Calculated properties

r²SCAN predicts that an In atom (bonded to 7 O; 3.93 Å from the defect) at interstitial H (charge -1; as H on metal; nearest metals In at 1.9 Å, In at 1.9 Å, In at 3.1 Å, In at 3.3 Å and Zn at 3.4 Å) in amorphous indium zinc oxide with an atomic In:Zn ratio of 5:1 (remark: such values missed their lab check, which had only other elements; a learned potential made the glass; usually not the lowest form at this charge) has an indium-115 quadrupolar coupling C_Q of -283 MHz and a quadrupolar asymmetry parameter ηQ of 0.21.